Computed values

rev-vdW-DF2 predicts that an ordered monolayer of the carboxylic acid C13H26O2 (R-COOH → RCOO* + ½ H2, R = dodecyl) on W(110) (clean surface) (grafting density 4.04 molecules/nm², 2 per simulation cell) (remark: not checked against measurements) has a monolayer formation energy per molecule from the uncoated substrate and the vapor (negative values favorable) of -3.07 eV, a monolayer formation energy per unit area from the uncoated surface and the gas (negative if favourable) of -12.4 eV/nm² and a work function Φ of the uncoated substrate of 5.12 eV.
BEEF-vdW on rev-vdW-DF2 geometries predicts that an ordered monolayer of the carboxylic acid C13H23F3O2 (R-COOH → RCOO* + ½ H2, R = 12,12,12-trifluorododecyl) on Ru(0001) (clean surface) (grafting density 3.97 molecules/nm², 1 per simulation cell) (remark: not checked against measurements) has a monolayer formation energy per molecule from the uncoated substrate and the vapor (negative values favorable) of -1.90 eV and a work function Φ of the uncoated substrate of 5.23 eV.
rev-vdW-DF2 gives an ordered monolayer of the thiol C12H10S (R-SH → RS* + ½ H2, R = biphenyl-4-yl) on Cu(100) (clean surface) (grafting density 5.26 molecules/nm², 2 per simulation cell) (remark: not checked against measurements; without the metal adatoms that real thiolates bind) a monolayer formation energy per molecule from the uncoated substrate and the vapor (negative values favorable) of -1.95 eV and a monolayer formation energy per unit area from the uncoated surface and the gas (negative if favourable) of -10.3 eV/nm².
r2SCAN+rVV10 on rev-vdW-DF2 geometries gives an ordered monolayer of the carboxylic acid C5H10O2 (R-COOH → RCOO* + H*, R = butyl, H* on a surface anion) on bare monoclinic HfO2(001) (3.79 molecules per nm², 1 per cell) (remark: not checked against measurements; includes a rearrangement of the surface) a monolayer formation energy per molecule from the uncoated substrate and the vapor (negative values favorable) of -2.94 eV.